Calculations on the (N_{O}–V_{O}) defect complex in magnesium oxide in Fm-3m (charge 0, spin 1/2, about C2v symmetry, nucleus: Mg with 5 O at 2.02 to 2.09 Å, with the most spin, mean of 2 alike) with DD-PBE0 on HSE06 geometries (remark: the isotropic part lacks core polarization) yield an A_iso(²⁵Mg) of -13.6 MHz and a b(²⁵Mg) = (A∥ − a)/2 of -1.59 MHz.